## two-atom system of uncharged B and Y in free space, for the lowest state found, signed by the polarity of the yttrium end
scalar-relativistic r2SCAN results
dipole moment at a separation of 0.4 Å: 0.52 D
dipole moment at a separation of 0.45 Å: 0.69 D
dipole moment at a separation of 0.5 Å: 0.93 D
dipole moment at a separation of 0.6 Å: 1.60 D
dipole moment at a separation of 0.7 Å: 2.47 D
dipole moment at a separation of 0.8 Å: 3.38 D

## monoclinic ZrO2(-111), hydroxylated (4.5 bridging OH per nm²), tetrakis(dimethylamido)molybdenum adsorbed, in-plane cell area 1.33 nm², pressure of the gas 10 Pa
transition-state theory on r2SCAN+rVV10 results
remark: not checked against measurements; includes a rearrangement of the surface
base-10 logarithm of the equilibrium fractional coverage of the intact adsorbate at 250 °C, without reactions: -2.8

## a-Al2O3 with a surface OH coverage of 7.2 per nm², reaction Ru(C6H6)(chd) → Ru(C6H6)* + chd (with further changes of bonds; Ru(C6H6)(chd) = (benzene)(1,3-cyclohexadiene)ruthenium), in-plane cell area 1.11 nm², pressure of the gas 10 Pa
transition-state theory on r2SCAN+rVV10 results
remark: this method missed its lab check on sticking probabilities; a lower path may exist; crowded by its periodic images; includes a surface proton's move; one patch of a glass that a learned potential made; other bonds change too; the slab has a lower form; with estimated vibrations
log10 of the prefactor of the reaction from the adsorbed state in s⁻¹ at 250 °C: 11.2
log10 k_fwd (k_fwd in s⁻¹, adsorbed reactant) at 250 °C: -8.5

## 4H-SiC(0001) that is otherwise covered with H, reaction H(g) + CH3* → CH4(g) (abstraction by a radical) at a surface Si atom, H bonded to a neighbouring Si, A = 0.98 nm² per cell
transition-state theory on r2SCAN+rVV10 results
remark: this method missed its lab check on barriers
log10 of the rate in s⁻¹ per unoccupied site for gas-phase reactant at 1 Torr crossing the barrier at 1100 °C: 2.7
log10 of the rate in s⁻¹ per unoccupied site for gas-phase reactant at 1 Torr crossing the barrier at 1350 °C: 3.2
log10 of the rate in s⁻¹ per unoccupied site for gas-phase reactant at 1 Torr crossing the barrier at 1600 °C: 3.6

## an O vacancy in a stack of amorphous HfO2 between Pt(111) electrodes, 7.5 Å from the electrode's outer plane at interface 1, in the amorphous HfO2, at a site bonded to 4 Hf, 9.9×10¹³ per cm²
r²SCAN results
remark: one site in one model; the defect moves or rebonds away from this site; includes another atom's leaving its site
defect charge state q at the Fermi level of the electrode: 2 e
defect-induced gain in Bader electrons of the electrode: 0.82
shortest Hf–Hf interatomic distance across the vacancy: 3.20 Å

## CH2I + Br channel of gas-phase CH2BrI dissociation
B2GP-PLYP-D3(BJ)//ωB97X-D3(BJ) results
remark: not checked against measurements
bond dissociation energy at 0 K: 2.69 eV

## silicon (100) surface, initially bare with p(2×2) buckled dimers, after adsorption of 1.7 × 10¹⁴ HBr molecules/cm², 1.18 nm² supercell
r2SCAN+rVV10 results
remark: from a provisional projection
⟨ICOHP⟩ of Br–Si bonds, added Br bound to 1 Si: -6.21 eV
mean ICOBI per Br–Si bond, added Br with 1 Si neighbors: 0.91

## SiO2 in the α-cristobalite phase with 4.9 F atoms per nm² on its (101) facet, recoil ejection of O from the surface, O sitting 1.42 Å below the top atom, 2-fold coordinated to substrate Si, one run after a 11.92 eV kick straight out along the normal, lateral cell area 1.63 nm², 0 K
r2SCAN molecular dynamics results
instantaneous restoring force experienced by O at time 4.61 fs: 6.33 eV/Å
instantaneous restoring force experienced by O at time 10.01 fs: 8.06 eV/Å
instantaneous restoring force experienced by O at time 17.61 fs: 4.59 eV/Å
instantaneous restoring force experienced by O at time 26.79 fs: 1.81 eV/Å
instantaneous restoring force experienced by O at time 41.49 fs: 1.15 eV/Å
instantaneous restoring force experienced by O at time 62.49 fs: 0.52 eV/Å